DFT results

With PBEsol ΔSCF on r²SCAN+rVV10 geometries, we obtain for a surface Hf atom (bonded to 6 O, and to O of the adsorbate; 1.3 Å below the adsorbate-free surface's top heavy atom) beside intact adsorbed AlMe2(OiPr) on clean m-HfO₂(1̄11) (at a coverage of 0.76/nm²) (remark: its lab check passed, but had no case like this; less sure for a transition metal in a compound) a Hf 4f7/2 core-level shift with respect to the substrate line of 0.04 eV.